First-principles data

Compound & Space group & Case & Functional & Result & measured \\
\hline
tetragonal RuPt$_{2}$ & I4/mmm & - & r²SCAN & lattice constant a 2.736 Å; c lattice constant 11.77 Å; theoretical density 18.51 g/cm3; mean nearest-neighbour (NN) spacing 2.699 Å; closest atom–atom distance 2.699 Å & - \\
orthorhombic CaZrF$_{6}$ & Cmme & - & r²SCAN & lattice constant a 7.507 Å; unit-cell edge length b 10.54 Å; c lattice constant 5.176 Å & - \\
tetragonal Pt$_{4}$AuCu & P4/mmm & - & r²SCAN & lattice constant a 2.771 Å; c lattice constant 11.75 Å; theoretical density 19.16 g/cm3; mean nearest-neighbour (NN) spacing 2.704 Å; closest atom–atom distance 2.638 Å & - \\
tetragonal Sr$_{2}$Pd$_{4}$Sn$_{3}$As & P$\bar{4}$m2 & - & r²SCAN & lattice constant a 4.658 Å; c lattice constant 10.45 Å & - \\
orthorhombic SrSnO$_{3}$ & Imma & substitutional Pt impurity at the Sn site (Pt$_{\mathrm{Sn}}$), 1 in 6 & HSE & lattice constant a 5.680 Å; unit-cell edge length b 8.006 Å; c lattice constant 5.734 Å; mean dopant–neighbour distance over the 6 closest atoms 2.021 Å; volumetric strain based on volume per atom -1.215 % & - \\
Ba3InO & Pm-3m & N substituting for O, 25% N & r²SCAN & lattice constant a 5.523 Å; mean dopant–neighbour distance over the 6 closest atoms 2.721 Å; volumetric strain based on volume per atom 1.038 % & - \\
Sn$_{2}$S$_{3}$ & - & substitutional Sb impurity at the S site (Sb$_{\mathrm{S}}$) (2-fold site) in a sheet, 1 in 18 & r²SCAN & lattice constant a 3.746 Å; unit-cell edge length b 10.69 Å; height difference Δz between the highest and lowest atoms 4.227 Å; mean dopant–neighbour distance over the 2 closest atoms 2.911 Å; per-atom area change ΔA/A$_{0}$ 1.181 % & - \\
tetragonal LaAl$_{4}$ & I4/mmm & - & r²SCAN & lattice constant a 4.352 Å; c lattice constant 11.20 Å & a = 4.42, c = 10.21 Å (D1_3) \\